Calculated properties

Formula & Space group & Functional & Energy of formation [eV per atom] \\
\hline
Cr₂YAs₃ & I4/mmm, #139 & r2SCAN+rVV10 & -0.44 \\
CuGeC & P3̄m1, #164 & r2SCAN meta-GGA & 0.65 \\